DFT results

We ran RPBE on an O vacancy near the SiO2 interface on the polar faces of 4H-SiC (model 3) (0.6 Å into the amorphous SiO2 from interface 2, the C face, (000-1), of 4H-SiC against SiO2, total charge 0, reaction: Si-C + H2O → Si-OH + H-C) (remark: one path at one site in one model; the bonds that change differ from those named; may include a change elsewhere in the stack; not checked against measurements) and found that its ΔEIS vs. neutral site + H2O(g) is 0.35 eV, its saddle-point energy relative to the neutral site and H2O at infinite separation is 3.44 eV and its final-state energy, EFS, with the bare neutral site and H2O in the gas phase as the energy zero is 0.26 eV.

We ran r2SCAN+rVV10 on an intact Si–Si bond near the interface between SiO2 and relaxed Si0.5Ge0.5(001) (0.7 Å into the Si0.5Ge0.5 from interface 2, total charge 0, reaction: Si-Si + H2O → Si-OH + H-Si) (remark: one path at one site in one model; not checked against measurements) and found that its ΔEIS vs. neutral site + H2O(g) is -0.15 eV, its saddle-point energy relative to the neutral site and H2O at infinite separation is 1.60 eV and its final-state energy, EFS, with the bare neutral site and H2O in the gas phase as the energy zero is 0.06 eV.

When an unbroken Ge-O bond near the GeO2-on-Ge(001) interface (1.4 Å into the amorphous GeO2 from interface 1, total charge 0, reaction: among the atoms of Ge-O + H2O, a step that breaks Ge-O and O-H and forms Ge-O and O-H) is calculated with DFT (r2SCAN) (remark: one path at one site in one model; not checked against measurements), the ΔEIS vs. neutral site + H2O(g) is -0.27 eV and the final-state energy, EFS, with the bare neutral site and H2O in the gas phase as the energy zero is -0.01 eV.

When regular Si–O bond, near-interface, SiO2 on Al0.25Ga0.75N polar faces (1.6 Å into the amorphous SiO2 from interface 1, the metal face, (0001), of Al0.25Ga0.75N against SiO2, total charge 0, reaction: Si-O + H2O → Si-OH + H-O) is calculated with HISS (remark: one path at one site in one model; the molecule starts bonded to another atom; may include a change elsewhere in the stack; not checked against measurements), the ΔEIS vs. neutral site + H2O(g) is -1.46 eV.